| Crystal | System | Theory | Remark | Result |
|---|---|---|---|---|
| clean ruthenium (0001) surface | reaction Ru(EtCp)2 → C14H17Ru* + H* (by C-H scission; Ru(EtCp)2 = bis(ethylcyclopentadienyl)ruthenium) at a full inhibitor layer of methoxytrimethylsilane (bound by SiMe3(OMe) → SiC4H11O* + ½ H2; 2.5 per nm²), cell footprint 1.57 nm² | rev-vdW-DF2//r2SCAN+rVV10 | not checked against measurements; an unconfirmed saddle | E_TS relative to the separated reactants 0.89 eV; activation energy from the adsorbed state 1.49 eV; E_TS(inhibited) − E_TS(uninhibited), each at its best site 2.73 eV |
| bare TiN(100) | reaction Ru(chd)(CO)3 → Ru(chd)(CO)2* + CO* (Ru(chd)(CO)3 = tricarbonyl(1,3-cyclohexadiene)ruthenium) at a full inhibitor layer of acetic acid (bound by AcOH → C2H3O2* + ½ H2; 5.6 per nm²), 1.78 nm² cell | optB88-vdW//r2SCAN+rVV10 | not checked against measurements; from a constrained structure, not a true saddle | E_TS relative to the separated reactants 3.10 eV; E_TS(inhibited) − E_TS(uninhibited), each at its best site 3.84 eV |
| amorphous Si3N4 with surface densities of 4.3 NH2 and 4.3 NH per nm² | reaction Ru(dmbd)(CO)3 → Ru(dmbd)(CO)2* + CO (Ru(dmbd)(CO)3 = tricarbonyl(2,3-dimethylbutadiene)ruthenium) at a full inhibitor layer of acetylacetone (enol) (bound by Hacac + NH2* → C5H7O2* + NH3; 3.4 per nm²), cell footprint 1.16 nm² | optB88-vdW//r2SCAN+rVV10 | not checked against measurements; a structure isn't fully relaxed; from a constrained structure, not a true saddle; its edge-sharing tetrahedra may be unusually reactive; one patch of a glass that a learned potential made; the slab has a lower form | E_TS relative to the separated reactants 6.94 eV; activation energy from the adsorbed state 7.72 eV; E_TS(inhibited) − E_TS(uninhibited), each at its best site 6.19 eV |
| OSG (SiCOH) with one methyl group per Si atom (modeled as Si22C22O33H66) | reaction Si-O + H2O → Si-OH + H-O of one molecule with one Si-O bond, attack at the Si of one SiO3C1 unit, 1.63 Å bond taken as typical, leaving O shared by 2 Si with a bridging angle of 130° | PBE0-D3(BJ) on r2SCAN+rVV10 geometries | barely checked against measurements; the glass is a bond-switching model; probably about 0.2 eV too low, to judge by coupled cluster on molecules | TS energy (relative to the isolated molecule and bare glass) 1.33 eV; activation barrier ΔE‡ referenced to the molecule's most stable precursor state at the bond 1.71 eV |
| non-crystalline SiO2 with 4.1 surface OH groups per square nanometer | reaction O-H* + Hf(NMe2)4 → O-Hf(NMe2)3* + HNMe2 (Hf(NMe2)4 = tetrakis(dimethylamido)hafnium) at a full inhibitor layer of 1,2,4-triazole (bound by triazole + OH* → C2H2N3* + H2O; 3.4 per nm²), cell footprint 1.45 nm² | ωB97M-V//r2SCAN+rVV10 | not checked against measurements; a higher saddle may lie on the way; an unconfirmed saddle; one patch of a glass that a learned potential made; the slab has a lower form | E_TS relative to the separated reactants -0.36 eV; activation energy from the adsorbed state 0.84 eV |
| amorphous MoO3 with 4.1 OH per nm² (a model of molybdenum's native oxide) | reaction O-H* + HfCl4 → O-HfCl3* + HCl at a full inhibitor layer of butylphosphonic acid (bound by BuPO3H2 + OH* → PC4H10O3* + H2O; 3.4 per nm²), less one molecule per cell,, 1.46 nm² cell | optB88-vdW//r2SCAN+rVV10 | not checked against measurements; from a constrained structure, not a true saddle; one patch of a glass that a learned potential made; the reference layer relaxed to a lower form | E_TS relative to the separated reactants -0.89 eV; activation energy from the adsorbed state 0.45 eV; E_TS(inhibited) − E_TS(uninhibited), each at its best site -0.23 eV |
| clean copper (111) surface | reaction [C6H13S]* + HfCp(NMe2)3 → NMe2* + [C6H13S]Hf(C5H5)(NMe2)2 (HfCp(NMe2)3 = (cyclopentadienyl)tris(dimethylamido)hafnium) at a full inhibitor layer of hexanethiol (bound by HexSH → C6H13S* + ½ H2; 6.1 per nm²), cell footprint 1.48 nm² | rev-vdW-DF2//r2SCAN+rVV10 | not checked against measurements; a structure isn't fully relaxed; a surface atom is drawn up, over an unknown barrier; from a constrained structure, not a true saddle | E_TS relative to the separated reactants 3.04 eV; activation energy from the adsorbed state 3.46 eV |
| Al2SiO5 in the amorphous state | reaction Si-O + NH3 → Si-NH2 + H-O of one molecule with one Si-O bond, minimum over the sampled bonds of this type | rev-vdW-DF2 on r2SCAN+rVV10 geometries | barely checked against measurements; a learned potential made the glass; probably about 0.2 eV too low, to judge by coupled cluster on molecules; the search is unsure in glasses with a metal; the attacked bond doesn't fully break | TS energy (relative to the isolated molecule and bare glass) 0.79 eV |
| non-crystalline Al2O3 with 7.2 surface OH groups per square nanometer | reaction O-H* + MoO2Cl2 → O-MoO2Cl* + HCl at a full inhibitor layer of 1,2,4-triazole (bound by triazole + OH* → C2H2N3* + H2O; 2.7 per nm²), less one molecule per cell,, cell footprint 1.11 nm² | r2SCAN+rVV10 | not checked against measurements; one patch of a glass that a learned potential made; the slab has a lower form | E_TS relative to the separated reactants -0.77 eV; activation energy from the adsorbed state 0.66 eV; reaction energy including product desorption, relative to the separated reactants -0.74 eV |
| bare W(110) | reaction [C5H14NSi]* + SiH2I2 → I* + [C5H14NSi]SiH2I* at a full inhibitor layer of (dimethylamino)trimethylsilane (bound by SiMe3(NMe2) → SiC5H14N* + ½ H2; 2.0 per nm²), 1.48 nm² cell | optB88-vdW//r2SCAN+rVV10 | not checked against measurements | E_TS relative to the separated reactants 0.12 eV; activation energy from the adsorbed state 0.67 eV |
| non-crystalline Ta2O5 with 4.7 surface OH groups per square nanometer | reaction O-H* + Hf(MeCp)2Me(OMe) → O-Hf(MeCp)2Me* + MeOH (Hf(MeCp)2Me(OMe) = methoxo(methyl)bis(methylcyclopentadienyl)hafnium), cell footprint 1.27 nm² | r2SCAN+rVV10 | this method missed its lab check on barriers; one patch of a glass that a learned potential made; the slab has a lower form | E_TS relative to the separated reactants -1.19 eV |
| Si30C10O55H30 supercell representing OSG (SiCOH) with 1 terminal methyl per 3 Si | reaction Si-CH3 + HCl → Si-Cl + CH4 of one molecule with one Si-CH3 bond, at a typical Si–C linkage of 1.84 Å, target Si bonded to 3 O and 1 C, leaving C to 3 H and 1 Si, with Si–C–X angles of 107°, 113° and 114° | PBE0-D3(BJ) on r2SCAN+rVV10 geometries | barely checked against measurements; the glass is a bond-switching model; probably about 0.2 eV too low, to judge by coupled cluster on molecules | TS energy (relative to the isolated molecule and bare glass) 1.76 eV; activation barrier ΔE‡ referenced to the molecule's most stable precursor state at the bond 2.17 eV |
| hydroxylated monoclinic ZrO2(-111), with 4.5 bridging OH per nm² | reaction [C4H10O3P]H* + MoCl5 → [C4H10O3P]MoCl4* + HCl at a full inhibitor layer of butylphosphonic acid (bound by BuPO3H2 + OH* → PC4H10O3* + H2O; 4.5 per nm²), less one molecule per cell,, 1.33 nm² cell | rev-vdW-DF2//r2SCAN+rVV10 | not checked against measurements; an unconfirmed saddle; the reference layer relaxed to a lower form | E_TS relative to the separated reactants 0.29 eV; activation energy from the adsorbed state 0.91 eV |
| model native oxide of Cu: Cu2O(100), bridging OH coverage 5.6 per nm² | reaction Ru(cymene)(chd) → Ru(cymene)* + chd (with one of the surface's OH pulled off it and onto the Ru in the product's settled form; Ru(cymene)(chd) = (1,3-cyclohexadiene)(p-cymene)ruthenium), cell footprint 1.43 nm² | r2SCAN+rVV10 | this method missed its lab check on barriers; a higher saddle may lie on the way; a lower path may exist; the saddle may be that of another motion | E_TS relative to the separated reactants 1.23 eV |
| non-crystalline HfO2 with 6.7 surface OH groups per square nanometer | reaction [C4H10O3P]H* + Hf(MeCp)2Me(OMe) → [C4H10O3P]Hf(MeCp)2(OMe)* + CH4 (Hf(MeCp)2Me(OMe) = methoxo(methyl)bis(methylcyclopentadienyl)hafnium) at a full inhibitor layer of butylphosphonic acid (bound by BuPO3H2 + OH* → PC4H10O3* + H2O; 3.3 per nm²), cell footprint 1.19 nm² | ωB97M-V//r2SCAN+rVV10 | not checked against measurements; one patch of a glass that a learned potential made | E_TS relative to the separated reactants 0.01 eV; activation energy from the adsorbed state 1.07 eV |
| a-SiCN:H (39 at.% H, Si36N22C28H54) | reaction Si-N + HBr → Si-Br + H-N of one molecule with one Si-N bond, mean value for 3 representative bonds | r2SCAN+rVV10 | barely checked against measurements; the glass is a bond-switching model; probably about 0.2 eV too low, to judge by coupled cluster on molecules; many such bonds gave no path | TS energy (relative to the isolated molecule and bare glass) 0.50 eV |
| clean molybdenum (110) surface | reaction Ru(EtCp)2 → C14H17Ru* + H* (by C-H scission; Ru(EtCp)2 = bis(ethylcyclopentadienyl)ruthenium), cell footprint 1.12 nm² | rev-vdW-DF2//r2SCAN+rVV10 | r2SCAN+rVV10 missed its lab check on barriers; crowded by its periodic images | E_TS relative to the separated reactants -2.70 eV |
| LaAlO3 in the amorphous state | reaction La-O + NH3 → La-NH2 + H-O of one molecule with one La-O bond, at one 2.37 Å bond picked for a low product, with the attacked La bonded to 6 O, and the leaving O to 4 La at angles of 96°, 115° and 138° to the bond | r2SCAN+rVV10 | barely checked against measurements; a learned potential made the glass; other bonds change too; probably about 0.2 eV too low, to judge by coupled cluster on molecules; the search is unsure in glasses with a metal; the attacked bond doesn't fully break | TS energy (relative to the isolated molecule and bare glass) 0.87 eV |
| clean C54-TiSi2(001) | reaction Ru(chd)(CO)3 → C9H7O3Ru* + H* (by C-H scission; Ru(chd)(CO)3 = tricarbonyl(1,3-cyclohexadiene)ruthenium), cell footprint 1.57 nm² | optB88-vdW//r2SCAN+rVV10 | r2SCAN+rVV10 missed its lab check on barriers; the slab has a lower form | E_TS relative to the separated reactants -1.96 eV |
| GeS2 in the amorphous state | reaction S-S + HF → S-F + H-S of one molecule with one S-S bond, at one 2.05 Å bond picked for a low transition state and as typical, with the attacked S bonded to 1 S and 1 Ge, and the leaving S to 1 S and 1 Ge at an angle of 100° to the bond | PBE0-D3(BJ) on r2SCAN+rVV10 geometries | barely checked against measurements; a learned potential made the glass; other bonds change too; probably about 0.2 eV too low, to judge by coupled cluster on molecules; the highest of 2 saddles; a higher saddle may lie on the way | TS energy (relative to the isolated molecule and bare glass) 2.40 eV; activation barrier ΔE‡ referenced to the molecule's most stable precursor state at the bond 2.68 eV |
| TiO2 in the amorphous state | reaction Ti-O + H2O → Ti-OH + H-O of one molecule with one Ti-O bond, for one representative 2.02 Å Ti–O bond, attacked Ti coordinated by 6 O, leaving O by 3 Ti, at 101° and 138° to the breaking bond | r2SCAN+rVV10 | barely checked against measurements; a learned potential made the glass; other bonds change too; probably about 0.2 eV too low, to judge by coupled cluster on molecules; the search is unsure in glasses with a metal; the attacked bond doesn't fully break; a higher saddle may lie on the way | TS energy (relative to the isolated molecule and bare glass) 1.40 eV |